At the r²SCAN+rVV10 level, MgCd3Te4 (P-43m) shows a highest phonon frequency of 263 cm-1, a highest longitudinal phonon frequency at gamma of 263 cm-1, a mean phonon frequency of 116 cm-1, a Debye temperature of the mean phonon frequency of 223 K, a widest phonon gap of 87 cm-1 and a zero point energy of 21.6 meV/atom.

At the HSE06 + spin-orbit coupling level, mobile electrons in laurionite-type barium hydroxide iodide shows a Seebeck coefficient at 900 K (doping 1e+18 per cm³) of -600 μV/K, a Seebeck coefficient at 900 K (doping 1e+19 per cm³) of -404 μV/K, a Seebeck coefficient at 900 K (doping 1e+20 per cm³) of -224 μV/K and a Seebeck coefficient at 900 K (doping 1e+21 per cm³) of -87 μV/K.